r²SCAN run on InGa2Al3As6 (space group P3m1), on the lattice of InGa2Al3P6 finished: avg. NN distance rNN = 2.385 Å, average of the 4 shortest interatomic distances from the As site = 2.401 Å
r²SCAN run on YAl3N4 (space group I-42m), on the lattice of YGa3N4 finished: avg. NN distance rNN = 1.991 Å, average of the 4 shortest interatomic distances from the Al site = 1.967 Å
HSE06 run on Al₄N₃P (space group Cm), strained +1.5% in shear between [010] and [100] finished: avg. NN distance rNN = 1.954 Å, shortest bond length from P to its first coordination sphere = 2.187 Å, maximum first-shell P–neighbour separation r_max = 2.230 Å
r²SCAN run on zinc-blende InP (space group F-43m), +1.2% shear strain between [110] and [001] finished: avg. NN distance rNN = 2.553 Å, shortest bond length from In to its first coordination sphere = 2.553 Å, maximum first-shell In–neighbour separation r_max = 2.563 Å
r²SCAN run on NbPt2 (space group Fd-3m), on the lattice of NbCo2 finished: avg. NN distance rNN = 2.495 Å, average of the 6 shortest interatomic distances from the Pt site = 2.360 Å
PBEsol run on ScAgO (space group P4/nmm), on the lattice of LuAgO finished: avg. NN distance rNN = 2.319 Å, average of the 4 shortest interatomic distances from the Sc site = 2.094 Å
HSE06 run on Ca4OS3 (space group Pmn21), +3.6% shear strain between [100] and [010] finished: avg. NN distance rNN = 2.437 Å, shortest bond length from O to its first coordination sphere = 2.270 Å, maximum first-shell O–neighbour separation r_max = 2.344 Å
r²SCAN run on Ca₂Os₂Ge₂C (space group C2/m), fixed Ca₂Fe₂Ge₂C cell finished: avg. NN distance rNN = 2.234 Å, average first-shell bond length around the Os site = 1.845 Å
r²SCAN run on SrLiO₂ (space group P4/mmm), fixed SrAgO₂ cell finished: avg. NN distance rNN = 2.247 Å, average of the 4 shortest interatomic distances from the Li site = 2.099 Å
r²SCAN run on Ag₂InBS₄ (space group I4̄), +3% equibiaxial strain in (001), other strain components zero finished: avg. NN distance rNN = 2.204 Å, shortest bond length from S to its first coordination sphere = 1.965 Å, maximum first-shell S–neighbour separation r_max = 1.965 Å
r²SCAN+D3(BJ) run on Al2S3 (space group C2/m), on the lattice of Ga2S3 finished: avg. NN distance rNN = 2.218 Å, average of the 4 shortest interatomic distances from the Al site = 2.261 Å
r²SCAN run on Sr₂FeO₂F₂ (space group I4/mmm), uniaxial strain ∥ [110]: -3.6%, transverse dimensions constant finished: avg. NN distance rNN = 2.242 Å, shortest bond length from F to its first coordination sphere = 2.451 Å, maximum first-shell F–neighbour separation r_max = 2.828 Å
HSE06 run on Al₂O₃ (space group R3m), +2.4% equibiaxial strain in (101̄0), other strain components zero finished: avg. NN distance rNN = 1.879 Å, shortest bond length from O to its first coordination sphere = 1.752 Å, maximum first-shell O–neighbour separation r_max = 2.028 Å
r²SCAN run on TaPd2 (space group Immm), -2.25% uniaxial strain along [001], other dimensions held finished: avg. NN distance rNN = 2.746 Å, shortest bond length from Ta to its first coordination sphere = 2.756 Å, maximum first-shell Ta–neighbour separation r_max = 2.876 Å
HSE06 run on InGa2AlP4 (space group P3m1), on the lattice of InGa2AlAs4 finished: avg. NN distance rNN = 2.480 Å, average of the 4 shortest interatomic distances from the P site = 2.508 Å
HSE06 run on Rb₂PtH₄ (space group I4/mmm), fixed K₂PtH₄ cell finished: avg. NN distance rNN = 1.989 Å, average of the 8 shortest interatomic distances from the Rb site = 2.849 Å